According to PET-MAD-S 1.6 (machine-learned potential), ordered Cs0.75Na0.25Au in Pm-3m, No. 221 has a heat of formation of -0.15 eV atom⁻¹. According to PBEsol, Zn4Cd2S3Te3 in P3m1, No. 156 has a heat of formation of -0.50 eV atom⁻¹. According to MACE-MPA-0 (machine-learned potential), Mg2Ge4S3Se3 in Cm, No. 8 has a heat of formation of -0.54 eV atom⁻¹. At the PBEsol level, Ru4Cr3V in Im-3m, No. 229 shows a heat of formation of 0.11 eV atom⁻¹. Experimentally, MnO2 (phase not stated) has a formation enthalpy of -520.1 kJ/mol (298 K, nonstoichiometric compound). According to LAK, 1T-MnO2 (remark: doubtful: it includes the strain energy of another functional's geometry) has a heat of formation of -1.99 eV atom⁻¹. At the MACE-MPA-0+D3(BJ) (machine-learned potential) level, CaH4S2Br2 in C2/m, No. 12 shows a heat of formation of -0.94 eV atom⁻¹. At the PET-OMAD-S (machine-learned potential) level, SnZnRuTi in I-4m2, No. 119 shows a heat of formation of -0.27 eV atom⁻¹. At the r2SCAN level, RbPBr6 in C2/m shows a heat of formation of -0.80 eV atom⁻¹. At the HSE06 level, LaTiSi3 in P63/mmc (remark: doubtful: it includes the strain energy of another functional's geometry) shows a heat of formation of -0.74 eV atom⁻¹. According to HSE06, Ag2MgSiS4 in I-4, No. 82 has a heat of formation of -0.78 eV atom⁻¹. At the LDA level, Mg2Cd2STe3 in Pmm2, No. 25 shows a heat of formation of -0.68 eV atom⁻¹. According to r2SCAN+SOC, GaPdCaBa in R3m, No. 160 has a heat of formation of -0.55 eV atom⁻¹. According to HSE06, TiBaS3 in P4mm, No. 99 has a heat of formation of -1.81 eV atom⁻¹. At the HSE06 level, Pd4Rh2La in I4/mmm, No. 139 shows a heat of formation of -0.48 eV atom⁻¹. At the r2SCAN+SOC level, Sc2Au2CuZnAl2 in P-4m2 (remark: doubtful: it includes the strain energy of another functional's geometry) shows a heat of formation of -0.62 eV atom⁻¹. According to PBEsol, ZnAg3La2 in Cm, No. 8 has a heat of formation of -0.31 eV atom⁻¹. According to LDA, Hf3Zr3C in P1 (remark: doubtful: it includes the strain energy of another functional's geometry) has a heat of formation of -0.20 eV atom⁻¹. According to PBEsol, Al3GaIn4Sb8 in I-4m2, No. 119 has a heat of formation of -0.09 eV atom⁻¹. At the r2SCAN+D3(BJ) level, Ca3NF3 in Pm-3m shows a heat of formation of -3.14 eV atom⁻¹. At the HSE06 level, In2Sc3YN6 in P3m1, No. 156 shows a heat of formation of -1.23 eV atom⁻¹. At the rMS-RPBEl level, AlCa2C4 in I4/mmm, No. 139 shows a heat of formation of 1.32 eV atom⁻¹. At the BEEF-vdW level, ordered SnS0.4Se0.6 in I4/mmm, No. 139 shows a heat of formation of -0.46 eV atom⁻¹. At the PET-MAD-S 1.6 (machine-learned potential) level, Al4CuAg2 in P4/mmm, No. 123 shows a heat of formation of -0.01 eV atom⁻¹. At the PBEsol level, Ru2Rh4InGa5 in I4/mmm shows a heat of formation of -0.53 eV atom⁻¹.